Computed values

We ran r2SCAN on the (041) surface of CaPtGa2 (space group Cmcm) and found that its surface energy per unit area is 1.0 J/m².
When the (101) surface of HfV11O18 (space group P1) is calculated with r2SCAN, the surface energy per unit area is 1.4 J/m².
When Ba6CuSb2(10-10) surface (space group P-62m) is calculated with r2SCAN, the surface energy per unit area is 0.3 J/m².
When ordered Sr0.25Ca0.75O(100) surface (space group Cmmm) is calculated with r2SCAN, the surface energy per unit area is 0.7 J/m².
When Ba3Lu2O6(100) surface (space group I4/mmm) is calculated with r2SCAN, the surface energy per unit area is 0.8 J/m².
When LaPtAuSn2(011) surface (space group P21/m) is calculated with r2SCAN, the surface energy per unit area is 1.0 J/m².
When sodium gallate(001) surface (space group Pnma) is calculated with r²SCAN+rVV10, the surface energy per unit area is 0.8 J/m².
We ran r2SCAN on the (021) surface of MgRhIn2 (space group Cmcm) and found that its surface energy per unit area is 1.0 J/m².